Computed values

Ti₆Zr₃CN₂ in C2/m; DFT (LDA) (remark: doubtful: it includes the strain energy of another functional's geometry); mixing energy relative to ZrTi₂N and ZrTi₂C in the Cmmm structure: -4.048 meV atom⁻¹